Compound  Symmetry  Theory  Lowest optical phonon frequency at Γ (imaginary shown as negative) [cm^-1]
Co2Ni2Pd  No. 107  EAM (force field)  100.8
yttrium niobate  No. 13  SevenNet-l3i5 (machine-learned potential)  122.8
Ti5NbN6  C2/m  MACE-MPA-0 (machine-learned potential)  126.3
As4In5Sb  No. 119  MACE-MPA-0 (machine-learned potential)  39.55